Calculated properties

α-Sn was studied in PBEsol+SOC (remark: doubtful), where its DOS near E_F (about ±0.2 eV) equals 0.090 states/eV per atom.
NiPd [#194] was studied in PBE, where its DOS near E_F (about ±0.2 eV) equals 1.841 states/eV per atom, its Fermi velocity averaged over the Fermi surface equals 2.173 10⁵ m/s, its spin polarization near the Fermi level equals -78.91 %, its highest spin magnetic moment among all atomic sites equals 0.817 μ_B, its unscreened plasma energy averaged over polarisation directions equals 5.652 eV and its Drude plasma frequency for light polarized in the basal plane equals 5.782 eV.